Calculated properties

otherwise H-covered Ge(001)-2×1 with its in-plane lattice constant strained by −1.5%, reaction Cl* + H* → HCl(g) (recombinative desorption) at neighbouring atoms of two dimers in one row (Ge-Cl and Ge-H), 2.48 nm² slab cell by rev-vdW-DF2//r2SCAN+rVV10 (remark: not checked against measurements) -> reaction energy (to the separated products) 1.91 eV, reaction energy (to the adsorbed products, before desorption) 1.89 eV, desorption energy of the gaseous product 0.02 eV
the reaction CH3OH* → CH3O* + H* on Rh(100) by optB88-vdW//rev-vdW-DF2 (remark: not checked against measurements) -> reaction energy (each species adsorbed separately) -0.35 eV
reaction Cu(hfac)(vtms)* + O* → Cu(vtms)* + CF3C(O)2CHC(CF3)O* on Cu(111), hfac: hexafluoroacetylacetonate, vtms: vinyltrimethylsilane, SiC5H12 by rev-vdW-DF2 (remark: this method puts whole depositions too far uphill) -> reaction energy (each species adsorbed separately) 0.20 eV
the reaction Co(EtCp)2* → Co(cyclo[C(CHCH3)CHCHCHCH])(EtCp)* + H* on Co(0001) by RPBE//rev-vdW-DF2 (remark: this method puts whole depositions too far uphill; an adsorbate's ring lies on the surface, and has nearly left its metal) -> reaction energy (each species adsorbed separately) 0.75 eV
the reaction SiI2N(C(CH3)(NCH3))(CH3)* → Me-amd* + SiI2* on Co/Si-terminated CoSi2(110), Me-amd: N,N'-dimethylacetamidinate by RPBE//rev-vdW-DF2 (remark: not checked against measurements; an adsorbate has partly split) -> reaction energy (each species adsorbed separately) -0.34 eV
dissociation of Al(acac)(CH3)2* into Al(CH3)2* and acac* (acac = acetylacetonate) at Ru(10-11), acac: acetylacetonate by RPBE//rev-vdW-DF2 (remark: this method puts whole depositions too far uphill) -> reaction energy (each species adsorbed separately) 0.46 eV
otherwise bare Si(001)-2×1 surface with rebonded SB-type steps, reaction PH2* → PH* + H* (decomposition of an adsorbed fragment; the group's H moves to a surface Si atom that is three or more bonds from its site, and its P atom bonds to a surface Si atom that is bonded to its site) at two neighbouring rebonded atoms at a step's foot (Si-PH2 and Si-H), 4.73 nm² slab cell by rev-vdW-DF2//r2SCAN+rVV10 (remark: not checked against measurements; a bare dimer is flat rather than buckled in some state; its electronic state is in doubt; the steps were kept buckled, though a level form with spins is lower in some methods) -> reaction energy -0.37 eV, reaction energy (to the product, at the best site found) -0.25 eV
elementary step CF2CCHC(CF2)OH* → CF2CCHC(CF2)O* + H* on the Al/Cu-terminated θ-CuAl2(101) surface by rev-vdW-DF2 (remark: not checked against measurements) -> reaction energy (each species adsorbed separately) -0.89 eV